Calculations on Al at the Σ5 (210)[001] symmetric tilt grain boundary in fcc Rh (substituting for Rh, 6.19 solute atoms per nm²) with DFT (r2SCAN) yield a shortest aluminum-rhodium distance of 2.34 Å, a Bader charge on the aluminum solute of 2.08 e and an additional expansion perpendicular to the boundary plane vs. the clean boundary of -0.13 Å.